Cl_O-Al_Zr in monoclinic zirconium dioxide in P21/c (charge +1, spin 1/2, on the O site with 3 Zr at a mean 2.09 Å, about C1 symmetry, nucleus: Al with 5 O at 1.81 to 2.04 Å and 1 Cl at 2.31 Å, part of the defect, 3.16 Å from the atom with the most spin) was studied in HSE06 (remark: this charge is never the stable one; the isotropic part lacks core polarization), where its aluminum-27 A-tensor principal value closest to zero equals 0.28 MHz, its intermediate-magnitude principal component of A(²⁷Al) equals 0.47 MHz and its ²⁷Al principal hyperfine constant Aii (largest in magnitude) equals 2.16 MHz.